Simulation summary

acetic acid adsorbed on hydroxylated rutile SnO2(110), with 4.7 terminal OH and 4.7 bridging OH per nm² (coverage 0.78 × 10¹⁴ cm⁻², molecular state) was studied in r2SCAN+rVV10, where its deformation energy of the surface equals 0.54 eV, its deformation energy of the adsorbate equals 0.24 eV, its interaction energy of the deformed adsorbate and surface equals -1.59 eV and its nonlocal dispersion term of the adsorption energy equals -0.19 eV. Within r2SCAN+rVV10, TaCl₅ adsorbed on the (0001) face of β-Si₃N₄ carrying 6.0 × 10¹⁴ cm⁻² OH and 6.0 × 10¹⁴ cm⁻² NH (coverage 0.67 × 10¹⁴ cm⁻², molecular state) (remark: the surface is metastable, as it has a lower form; a bond of the surface opens) is found to have a deformation energy of the surface of 1.79 eV, a deformation energy of the adsorbate of 1.11 eV, an interaction energy of the deformed adsorbate and surface of -4.38 eV, a nonlocal dispersion term of the adsorption energy of -0.53 eV, a zero-point energy change on adsorption of 0.02 eV and a highest harmonic wavenumber of the adsorbate of 422 cm-1. NH₃ on fluorinated α-Al₂O₃(1-102) with 8.2 nm⁻² terminal F and 8.2 nm⁻² bridging F (coverage 0.82 × 10¹⁴ cm⁻², molecular state) was studied in r2SCAN+rVV10 (remark: the surface is metastable, as it has a lower form; a bond of the surface opens), where its deformation energy of the surface equals 1.78 eV, its deformation energy of the adsorbate equals 0.01 eV, its interaction energy of the deformed adsorbate and surface equals -3.41 eV, its nonlocal dispersion term of the adsorption energy equals -0.14 eV, its zero-point energy change on adsorption equals 0.17 eV and its highest harmonic wavenumber of the adsorbate equals 3512 cm-1. Within r2SCAN+rVV10, EtSH adsorbed on dried amorphous SiO2, with strained, exposed Si and 1.4 free OH per nm² (coverage 0.69 × 10¹⁴ cm⁻², molecular state) (remark: one small patch, and a learned potential made the glass; the surface is metastable, as it has a lower form; at best metastable, as a reacted form is lower in r2SCAN+rVV10) is found to have a deformation energy of the surface of 0.78 eV, a deformation energy of the adsorbate of 0.03 eV, an interaction energy of the deformed adsorbate and surface of -1.83 eV and a nonlocal dispersion term of the adsorption energy of -0.28 eV. ZrCl₄ on the fluorinated (001) surface of monoclinic HfO₂ carrying 7.6 bridging F atoms per nm² (coverage 0.95 × 10¹⁴ cm⁻², molecular state) was studied in r2SCAN+rVV10 (remark: one of several forms of this termination; the surface is metastable, as it has a lower form), where its deformation energy of the surface equals 0.94 eV, its deformation energy of the adsorbate equals 1.24 eV, its interaction energy of the deformed adsorbate and surface equals -4.71 eV, its nonlocal dispersion term of the adsorption energy equals -0.57 eV, its zero-point energy change on adsorption equals 0.03 eV and its highest harmonic wavenumber of the adsorbate equals 414 cm-1. Within r2SCAN+rVV10, ClF₃ on the 0.25 ML fcc-O (2×2) precovered Ir(111) surface (coverage 0.98 × 10¹⁴ cm⁻², molecular state) (remark: partly dissociated, with a bond stretched by over 18%; at best metastable, as a reacted form is lower in r2SCAN+rVV10) is found to have a deformation energy of the surface of 0.19 eV, a deformation energy of the adsorbate of 1.01 eV, an interaction energy of the deformed adsorbate and surface of -2.15 eV, a nonlocal dispersion term of the adsorption energy of -0.30 eV, a zero-point energy change on adsorption of 0.00 eV and a highest harmonic wavenumber of the adsorbate of 638 cm-1. Within r2SCAN+rVV10, acetic acid adsorbed on fluorinated bixbyite Y2O3(111), with 3.1 bridging F per nm² (coverage 0.52 × 10¹⁴ cm⁻², molecular state) (remark: at best metastable, as a reacted form is lower in r2SCAN+rVV10) is found to have a deformation energy of the surface of 0.19 eV, a deformation energy of the adsorbate of 0.15 eV, an interaction energy of the deformed adsorbate and surface of -1.73 eV and a nonlocal dispersion term of the adsorption energy of -0.19 eV. Within r2SCAN+rVV10, Nb(OEt)5 adsorbed on bare Cu(111) (coverage 0.67 × 10¹⁴ cm⁻², molecular state) is found to have a deformation energy of the surface of 0.12 eV, a deformation energy of the adsorbate of 1.13 eV, an interaction energy of the deformed adsorbate and surface of -3.03 eV and a nonlocal dispersion term of the adsorption energy of -1.17 eV. acetic acid adsorbed on bare C54-TiSi2(001) (coverage 0.64 × 10¹⁴ cm⁻², molecular state) was studied in r2SCAN+rVV10 (remark: the thin slab distorts; the surface is metastable, as it has a lower form), where its deformation energy of the surface equals 0.19 eV, its deformation energy of the adsorbate equals 3.71 eV, its interaction energy of the deformed adsorbate and surface equals -6.14 eV and its nonlocal dispersion term of the adsorption energy equals -0.34 eV. AlMe2Cl adsorbed on bare diamond(100), with symmetric dimers (2×1) (coverage 0.99 × 10¹⁴ cm⁻², molecular state) was studied in r2SCAN+rVV10 (remark: partly dissociated, with a bond stretched by over 18%; at best metastable, as a reacted form is lower in r2SCAN+rVV10), where its deformation energy of the surface equals 1.47 eV, its deformation energy of the adsorbate equals 1.42 eV, its interaction energy of the deformed adsorbate and surface equals -4.59 eV and its nonlocal dispersion term of the adsorption energy equals -0.47 eV. HfCl4 adsorbed on bare Ge(111), with adatoms and rest atoms (2×2) (coverage 0.60 per nm², intact) was studied in r2SCAN+rVV10, where its deformation energy of the surface equals 0.09 eV, its deformation energy of the adsorbate equals 0.40 eV, its interaction energy of the deformed adsorbate and surface equals -1.49 eV, its nonlocal dispersion term of the adsorption energy equals -0.39 eV, its zero-point energy change on adsorption equals 0.01 eV and its highest harmonic wavenumber of the adsorbate equals 361 cm-1. Within r2SCAN+rVV10, GaMe3 adsorbed on Co(0001), with a full layer of H in fcc hollows (coverage 1.19 × 10¹⁴ cm⁻², molecular state) is found to have a deformation energy of the surface of 0.01 eV, a deformation energy of the adsorbate of 0.03 eV, an interaction energy of the deformed adsorbate and surface of -0.60 eV and a nonlocal dispersion term of the adsorption energy of -0.40 eV. CHF₃ on O-terminated TiN(111), with 1 ML O in the next-layer N sites and 1/3 of the O atoms capped by H (coverage 1.08 × 10¹⁴ cm⁻², molecular state) was studied in r2SCAN+rVV10 (remark: an idealized termination), where its deformation energy of the surface equals 0.01 eV, its deformation energy of the adsorbate equals 0.01 eV, its interaction energy of the deformed adsorbate and surface equals -0.41 eV, its nonlocal dispersion term of the adsorption energy equals -0.16 eV, its zero-point energy change on adsorption equals 0.02 eV and its highest harmonic wavenumber of the adsorbate equals 3121 cm-1. WOCl₄ on clean NiSi(010) (Pnma setting, b the shortest axis) (coverage 0.89 × 10¹⁴ cm⁻², molecular state) was studied in r2SCAN+rVV10 (remark: the thin slab distorts; the surface is metastable, as it has a lower form; at best metastable, as a reacted form is lower in r2SCAN+rVV10), where its deformation energy of the surface equals 0.43 eV, its deformation energy of the adsorbate equals 3.14 eV, its interaction energy of the deformed adsorbate and surface equals -7.05 eV, its nonlocal dispersion term of the adsorption energy equals -0.67 eV, its zero-point energy change on adsorption equals 0.01 eV and its highest harmonic wavenumber of the adsorbate equals 782 cm-1. Within r2SCAN+rVV10, NH3 adsorbed on bare Al(111) (coverage 0.91 per nm², intact) is found to have a deformation energy of the surface of 0.08 eV, a deformation energy of the adsorbate of 0.01 eV, an interaction energy of the deformed adsorbate and surface of -0.87 eV, a nonlocal dispersion term of the adsorption energy of -0.12 eV, a zero-point energy change on adsorption of 0.10 eV and a highest harmonic wavenumber of the adsorbate of 3515 cm-1. Within r2SCAN+rVV10, CH₃ on the bare rhodium (111) surface (coverage 1.01 × 10¹⁴ cm⁻², molecular state) is found to have a deformation energy of the surface of 0.05 eV, a deformation energy of the adsorbate of 0.51 eV, an interaction energy of the deformed adsorbate and surface of -2.67 eV, a nonlocal dispersion term of the adsorption energy of -0.22 eV, a zero-point energy change on adsorption of 0.08 eV and a highest harmonic wavenumber of the adsorbate of 2817 cm-1. AlEt3 adsorbed on bare β-Ga2O3(010) (coverage 0.73 × 10¹⁴ cm⁻², molecular state) was studied in r2SCAN+rVV10 (remark: partly dissociated, with a bond stretched by over 18%; the surface is metastable, as it has a lower form; at best metastable, as a reacted form is lower in r2SCAN+rVV10), where its deformation energy of the surface equals 1.28 eV, its deformation energy of the adsorbate equals 2.79 eV, its interaction energy of the deformed adsorbate and surface equals -7.39 eV and its nonlocal dispersion term of the adsorption energy equals -0.66 eV. Within r2SCAN+rVV10, HBr adsorbed on Si(110), with one H on each top Si atom (coverage 0.80 per nm², intact) is found to have a deformation energy of the surface of 0.00 eV, a deformation energy of the adsorbate of 0.00 eV, an interaction energy of the deformed adsorbate and surface of -0.15 eV, a nonlocal dispersion term of the adsorption energy of -0.09 eV, a zero-point energy change on adsorption of 0.02 eV and a highest harmonic wavenumber of the adsorbate of 2500 cm-1. BuNH2 adsorbed on hydroxylated anatase TiO2(001), with 4.7 terminal OH per nm² (coverage 0.78 × 10¹⁴ cm⁻², molecular state) was studied in r2SCAN+rVV10 (remark: the real surface's reconstruction is left out; at best metastable, as a reacted form is lower in r2SCAN+rVV10), where its deformation energy of the surface equals 0.50 eV, its deformation energy of the adsorbate equals 0.03 eV, its interaction energy of the deformed adsorbate and surface equals -1.77 eV and its nonlocal dispersion term of the adsorption energy equals -0.37 eV. octafluorocyclobutane adsorbed on Si0.5Ge0.5(100), with OH on each dimer's Si and H on its Ge, on alternate sides of the row (coverage 0.82 per nm², intact) was studied in r2SCAN+rVV10 (remark: one random arrangement of the alloy), where its deformation energy of the surface equals 0.04 eV, its deformation energy of the adsorbate equals 0.01 eV, its interaction energy of the deformed adsorbate and surface equals -0.50 eV and its nonlocal dispersion term of the adsorption energy equals -0.31 eV. Within r2SCAN+rVV10, HF on the fully Si–H terminated 4H-SiC(0001) surface (coverage 1.02 × 10¹⁴ cm⁻², molecular state) is found to have a deformation energy of the surface of 0.01 eV, a deformation energy of the adsorbate of 0.01 eV, an interaction energy of the deformed adsorbate and surface of -0.13 eV, a nonlocal dispersion term of the adsorption energy of -0.05 eV, a zero-point energy change on adsorption of 0.03 eV and a highest harmonic wavenumber of the adsorbate of 3923 cm-1. Within r2SCAN+rVV10, ZrCl₄ on the bare palladium (111) surface (coverage 0.95 × 10¹⁴ cm⁻², molecular state) is found to have a deformation energy of the surface of 0.05 eV, a deformation energy of the adsorbate of 1.54 eV, an interaction energy of the deformed adsorbate and surface of -3.98 eV, a nonlocal dispersion term of the adsorption energy of -0.73 eV, a zero-point energy change on adsorption of 0.01 eV and a highest harmonic wavenumber of the adsorbate of 369 cm-1. AlMe2(OiPr) adsorbed on bare Ru(0001) (coverage 0.99 per nm², intact) was studied in r2SCAN+rVV10 (remark: at best metastable, as a reacted form is lower in r2SCAN+rVV10), where its deformation energy of the surface equals 0.25 eV, its deformation energy of the adsorbate equals 0.71 eV, its interaction energy of the deformed adsorbate and surface equals -3.52 eV and its nonlocal dispersion term of the adsorption energy equals -0.84 eV. atomic O adsorbed on bare Ta(110) (coverage 0.81 per nm²) was studied in r2SCAN+rVV10, where its deformation energy of the surface equals 0.25 eV, its interaction energy of the deformed adsorbate and surface equals -8.50 eV, its nonlocal dispersion term of the adsorption energy equals -0.09 eV, its zero-point energy change on adsorption equals 0.08 eV and its highest harmonic wavenumber of the adsorbate equals 478 cm-1.